hybrid DFT (HSE06) run on O interstitial in amorphous Ga-Zn-O (Ga:Zn = 1:5), Fermi level at the CBM, chemical potential set by ½O2, site forming a peroxide-type O–O dimer in the 0 charge state, with Zn neighbors at 1.99 and 2.02 Å from one atom and 2.05 and 2.12 Å from the other (remark: a learned potential made the glass; not checked against measurements, and a related check on crystals missed; a single hole may be bound too weakly; one site in one model) finished: E_form, charge state -1 = -0.56 eV
r2SCAN-D4/SMD//B3LYP-D4 run on the aqueous cleavage of the Ge-O bond of Ge(OH)3-OGe(OH)3 (a cluster model of GeO2) by F⁻, 3 further explicit waters, etchant at 1 mol/L, associative path (remark: this method missed its lab check) finished: free energy of the pre-reaction complex with respect to the isolated reactants at 25 °C = -12.2 kJ/mol, free energy of the Ge–F bond-forming transition state TS1 relative to the isolated reactants at 25 °C = 4.2 kJ/mol, ΔG of the adduct intermediate with respect to the separate reactants at 25 °C = -18.7 kJ/mol, Gibbs free energy of TS2 (Ge–O bond cleavage) relative to the separated reactants at 25 °C = 34.4 kJ/mol, ΔG of the product complex vs. separated reactants (25 °C) = -11.4 kJ/mol
rev-vdW-DF2 run on SiI(CH3)3 on the (111) surface of copper finished: minimum bond length from adsorbed-species iodine to surface copper = 2.78 Å, longest carbon-silicon bond length in the adsorbate = 1.87 Å, Si–I bond distance in the adsorbate = 2.55 Å
one-shot HSE06 on r2SCAN+rVV10 orbitals and geometries run on free-standing brookite TiO2(100) slab with 6 cation layers, indexing cell 9.2 Å × 5.4 Å × 5.1 Å, HCl uptake of 1 per 28 Å² per side (remark: not checked against measurements; sensitive to the arrangement of H) finished: shift in bulk-based ionization potential from the bare-slab value (averaged over both surfaces) = 0.47 eV